Computed values

PBEsol on r2SCAN+rVV10 geometries predicts that a free-standing (101) film of 6 cation layers cut from tetragonal (P42/nmc) ZrO2 (indexed on a 3.6 × 3.6 × 5.2 Å cell, bare, doped with 1 Hf for Zr per 45 Å² cell, dopants in the second cation layer) (remark: not checked against measurements) has a solution energy (taking up monoclinic HfO2 and giving off monoclinic ZrO2) of 0.054 eV per Hf and a vacuum-level step change ΔΔE_vac (doped minus undoped, dopant side minus opposite side) of 0.01 eV.